Simulation summary

PET-OMAD-S (machine-learned potential) predicts that ordered GeS0.5Se0.5 (R-3m) has a single-crystal elastic constant C44 of 58.94 GPa, a Poisson's ratio (Hill) of 0.274, an aggregate compressional wave velocity V_P of 4.626 km/s, a transverse acoustic velocity v_T in polycrystalline form of 2.582 km/s and a Debye temperature (elastic) of 314.0 K.
PET-OMAD-S (machine-learned potential) gives AgCuSn (I4/mmm) a single-crystal elastic constant C44 of 0.58 GPa.